Simulation summary

Within r²SCAN+rVV10, MgGaSbTe (P3m1) is found to have a mass that the first step gives off as Te of 37.2 %.